DFT results

1. monoclinic strontium tantalum hydride (SrTaH7) (P21/m), pressure: 9 GPa: PBEsol volume 8 Å³ per atom
2. monoclinic Fe3Sn4 intermetallic (C2/m), pressure: 4.5 GPa: r²SCAN volume 18 Å³ per atom
3. monoclinic Pd6Pt intermetallic (C2/m): MS1 volume 15 Å³ per atom
4. rhombohedral ordered Sn1.5Ge3.5C3 (R3m): MACE-MPA-0 (machine-learned potential) volume 17 Å³ per atom
5. Li5HF4 (R-3m), +4.5% biaxial strain in the (0001) plane: LDA volume 8 Å³ per atom
6. Ca3HfSnO7 (I4mm): PBEsol volume 14 Å³ per atom
7. tetragonal CsAuBr3 perovskite (I4/mmm), -1.6% biaxial strain in the (001) plane: revTPSS volume 34 Å³ per atom
8. scheelite SrWO4 (I41/a), -3% uniaxial strain along [110]: PET-OMat-S (machine-learned potential) volume 15 Å³ per atom